First-principles data

1. native copper oxide modeled as Cu₂O(100) with 5.6 bridging OH nm⁻², reaction O-H* + Ru(EtCp)(dmpd) → O-Ru(EtCp)* + Hdmpd (Ru(EtCp)(dmpd) = (2,4-dimethylpentadienyl)(ethylcyclopentadienyl)ruthenium), cell footprint 1.43 nm²: rev-vdW-DF2//r2SCAN+rVV10 (remark: r2SCAN+rVV10 missed its lab check on barriers; the saddle may be that of another motion) apparent activation energy relative to the separated reactants 0.34 eV
2. gas-phase elimination of an atomic hydrogen anion from IrO₂H⁻ to leave IrO₂: ωB97M-V//ωB97X-D3(BJ) (remark: not checked against measurements) energy change on dissociation at 0 K 4.66 eV
3. restructured amorphous SiO₂ surface bearing OH groups following uptake of 2.8 HCl per nm², removal of one surface atom as H2O(g), simulation cell with a 1.45 nm² cross-section parallel to the surface: RPBE//r2SCAN+rVV10 (remark: not checked against measurements; a rebuilt layer, which a real surface needn't reach; an upper bound; one patch of a glass that a learned potential made) energy of removal at the most favourable site found, using surface ligands where any are needed 0.49 eV
4. bare Ru(0001) surface, reaction [C2H5O]* + MoCl5 → Cl* + [C2H5O]MoCl4 at a full inhibitor layer of ethanol (bound by EtOH → C2H5O* + ½ H2; 5.7 per nm²), cell footprint 1.57 nm²: rev-vdW-DF2//r2SCAN+rVV10 (remark: not checked against measurements; the separated products may be too high) reaction energy to the fully separated products, referenced to the separated reactants -0.56 eV
5. amorphous Al2O3 on amorphous InGaZn4O7, model's only O atom bonded to two In, one Ga and one Zn in the amorphous InGaZn4O7 in a stack: PBEsol on HSE06 geometries (remark: atoms' shifts narrowly missed their lab check; one small model of the interface) initial-state O 1s core-level shift relative to the mean line inside amorphous InGaZn₄O₇ 0.02 eV
6. splitting of the silicon model compound Si(SiH₃)F₂-SiH₃ at the Si-Si bond by HF in water, microsolvated by 6 extra waters, 1 mol/L etchant, associative route: ωB97M-V/SMD//B3LYP-D4 (remark: this method missed its lab check; B3LYP-D4 and ωB97M-V disagree, so the saddle may be misplaced) ΔE‡_elec(gas) contribution to ΔG‡ (25 °C) 45.1 kJ/mol, contribution of implicit solvation to the free energy of activation at 25 °C -36.3 kJ/mol, zero-point energy contribution to the Gibbs free energy of activation at 25 °C 9.0 kJ/mol, thermal contribution to the activation enthalpy (excluding zero-point energy) at 25 °C 0.0 kJ/mol, entropic component of the activation free energy (−TΔS, 25 °C) 55.9 kJ/mol
7. SnH(OH)₂⁻ + H dissociation channel of electron attachment to an isolated SnH₂(OH)₂ molecule: PBE0-D3(BJ)//ωB97X-D3(BJ) (remark: not checked against measurements) thermochemical threshold Eth(0 K) 0.67 eV
8. LiYCu₂P₂ (P3̄m1, No. 164), relaxed using the r2SCAN functional: DFT (PBEsol) specific Sharvin conductance, (0001) plane 0.135 ×10¹⁵ S/m², specific Sharvin conductance, (101̄0) plane 0.115 ×10¹⁵ S/m², specific Sharvin conductance, (112̄0) plane 0.116 ×10¹⁵ S/m², specific Sharvin conductance, (101̄1) plane 0.116 ×10¹⁵ S/m²